compound	space group	system	method	remark	result
Cu3AgF9	#11	(1 0 -2) slab, terminated by 2 F, with 2 F and AgF beneath	r2SCAN	-	mean tensile surface stress (τ11 + τ22)/2 1.0 N/m
BiAl2Sb	#122	O_Sb	r2SCAN+rVV10 with HSE06 band edges	-	luminescence band width at room temperature for capture of an electron by the defect with charge +1 0.30 eV
Ir3Si	#140	dilute limit of Ga doping	r2SCAN	it replaces Si	solution energy referenced to the solute chemical potential at saturation 0.26 eV; volume change 2.3 Å³ per solute atom
PdK2RbF5	#127	(1 0 1) slab, terminated by F (out of RbPdF), with F, K, K and F beneath, from the bulk band edges	r2SCAN	-	CBM depth below vacuum 3.7 eV
ordered Mg0.5Zn0.5Se	#31	Vac_Se, 2a site at (0, 0.43, 0.13)	DD-RSH-CAM	-	(+2/0) charge transition level above the VBM 2.12 eV; (+2/0) charge transition level below the CBM 1.70 eV; (0/−1) charge transition level above the VBM 3.49 eV; (0/−1) charge transition level below the CBM 0.33 eV; (−1/−2) charge transition level above the VBM 3.75 eV; (−1/−2) charge transition level below the CBM 0.06 eV
ordered BeSe0.5S0.5	#122	H_i	r2SCAN with HSE06 band edges	-	luminescence band width at room temperature for capture of an electron by the defect with charge 0 0.64 eV
monoclinic HfO2	-	Zr_Hf-Vac_Hf associate	r2SCAN	the host may rearrange around Zr_Hf–v_Hf(-1)	metastable (−1/−2) charge transition level above the VBM 1.35 eV
ScYN2	#123	(1 1 0) slab, ScYN2-terminated, with ScYN2 beneath	r2SCAN	-	γ_surf 1.0 J/m²